r2SCAN+rVV10 predicts that monoclinic KB5O7(OH)2·H2O (#14) has an average QTAIM charge of K of 0.90 e, an average QTAIM charge of H of 0.65 e, an average QTAIM charge of B of 2.43 e and an average QTAIM charge of O of -1.56 e.

r2SCAN predicts that tetragonal CaGa2Zn6 (#123) has a cell volume per atom of 16.7 A^3/atom.